Calculated properties

| crystal | symmetry | method | remark | total magnetic moment per atom [Bohr magnetons per atom] |
|---|---|---|---|---|
| Sn1 Te4 Zn2 | I-4 | hybrid DFT (HSE06) | - | 0.00 |
| Ba2 Bi1 S4 Tl1 | P2/c | r2SCAN+rVV10 | - | 0.00 |
| Li1 Mg2 Si1 | F-43m | DFT (r2SCAN) | - | 0.00 |
| C2 F1 Pd1 Rb3 | Amm2 | r2SCAN+rVV10 | - | 0.00 |
| O6 Ti2 Zr1 | Imma | DFT (r2SCAN) | - | 0.00 |
| Br1 S3 | P-1 | r2SCAN+rVV10 | - | 0.00 |
| Li2 O11 Si5 | Aem2 | r2SCAN+rVV10 | - | 0.00 |
| TaBe2 | Fd-3m | DFT-PBEsol | - | 0.00 |
| Rh1 Sb1 Te1 | P2₁3 | optB86b-vdW | - | 0.00 |
| Na2 Se4 Ta1 Tl1 | I-42m | r2SCAN+rVV10 | - | 0.00 |
| Mo2 O6 Pb1 | Fm-3m | DFT-PBEsol | - | 0.00 |
| Cs1 Cu6 P2 | P4/mmm | DFT-PBE | - | 0.00 |
| Al1 In1 Li1 P2 | R-3m | DFT (r2SCAN) | - | 0.00 |
| Ac1 Cl6 Pb1 Tl1 | Imm2 | r2SCAN+rVV10 | - | 0.00 |
| Ir1 Te3 | R-3c | rev-vdW-DF2 | - | 0.00 |
| Mg₃(BO₃)₂ (magnesium orthoborate) | R-3c | r2SCAN+rVV10 | - | 0.00 |
| Si2(OH)3F5 | P1 | r2SCAN+rVV10 | - | 0.00 |
| In1 Rh1 Sn1 | F-43m | DFT (r2SCAN) | - | 0.00 |
| B4 Hg6 O9 | R3 | DFT (r2SCAN) | - | 0.00 |
| BaCuScSeS2 | Cmcm | DFT (r2SCAN) | - | 0.00 |
| Ge2 Li1 O6 Sb1 | C2/c | r2SCAN+rVV10 | - | 0.00 |
| A15 Mo₃Re | - | DFT-PBE | - | 0.00 |
| Bi2 Sn2 Sr1 | P-3m1 | DFT (r2SCAN) | - | 0.00 |
| Ag2 Al1 B1 S4 | I-4 | DFT-PBEsol | - | 0.00 |
| B4 Sc1 Th1 | P6/mmm | DFT-PBEsol | - | 0.00 |
| Ni5 Pt1 Sn1 Te2 | I4mm | DFT (r2SCAN) | the magnetic order is undecided | 0.00 |
| Mg5Sb2Br4 | C2 | r2SCAN+rVV10 | - | 0.00 |
| Sb1 Te1 Y1 | P4/nmm | DFT (LDA) | - | 0.00 |
| Nb1 Rh1 Si1 | Pnma | DFT (r2SCAN) | - | 0.00 |
| Hf2 N3 Tl1 | R-3m | r2SCAN+rVV10 | - | 0.00 |
| La2PtGeI2 | P3m1 | r2SCAN+D4 | - | 0.00 |
| Cl1 F4 N1 O2 | I4/mcm | r2SCAN+D4 | - | 0.00 |